Calculated properties

Within r²SCAN, the point defect V_Mn^{×} in B4Mn3 [Immm, no. 71] (lattice site 2a (0 0 0), μ_Mn at the Mn-rich limit) is found to have a formation energy without structural relaxation of 2.29 eV and a change in total magnetic moment of -3.7 μ_B.